Computed values

When the trigonal Ga2AlPAs2(11-20) surface (#156) (7.9 Å thin film) is calculated with HSE06@PBE, the theoretical band gap Eg is 1.7 eV.
When cubic Ag5W3 (#229) is calculated with DFT-PBE, the theoretical band gap Eg is 0.0 eV.